Compound; Case; Theory; Remark; Result
adlayer of MeCp on Hf/N-terminated HfN(100); surface cell area 1.03 nm²; r²SCAN+rVV10//rev-vdW-DF2; "not checked against measurements; a forced packing, past saturation; the program warned about an electronic state"; ΔE_f per adsorbate at 4.9 nm^-2 vs. CH4(g) and H2(g), mean 6.29 eV
adlayer of NiCp on Ni/Si-terminated NiSi(010) (axes b < a < c); surface cell area 1.16 nm²; r²SCAN+rVV10//rev-vdW-DF2; not checked against measurements; "mean energy of formation per adsorbate from Ni(s), CH4(g) and H2(g) at 0.9 per nm² 4.46 eV; mean energy of formation per adsorbate from Ni(s), CH4(g) and H2(g) at 1.7 per nm² 4.74 eV; mean energy of formation per adsorbate from Ni(s), CH4(g) and H2(g) at 2.6 per nm² 4.88 eV"
adlayer of iPr-amd on Si-terminated NiSi2(111); 1.54 nm² cell, iPr-amd: N,N'-diisopropylacetamidinate; r²SCAN+rVV10//rev-vdW-DF2; not checked against measurements; "coverage-dependent average formation energy per adsorbate, θ = 0.7 nm⁻², relative to CH4, NH3 and H2 in the gas phase 6.15 eV; coverage-dependent average formation energy per adsorbate, θ = 1.3 nm⁻², relative to CH4, NH3 and H2 in the gas phase 6.15 eV; coverage-dependent average formation energy per adsorbate, θ = 2.0 nm⁻², relative to CH4, NH3 and H2 in the gas phase 6.52 eV; coverage-dependent average formation energy per adsorbate, θ = 2.6 nm⁻², relative to CH4, NH3 and H2 in the gas phase 6.90 eV"
SiF adlayer on Si-terminated CoSi2(111); surface cell area 1.12 nm²; r²SCAN+rVV10//rev-vdW-DF2; "not checked against measurements; the surface itself rearranges; at best metastable in rev-vdW-DF2"; coverage-dependent average formation energy per adsorbate, θ = 13.5 nm⁻², relative to HF, SiH4 and H2 in the gas phase -1.23 eV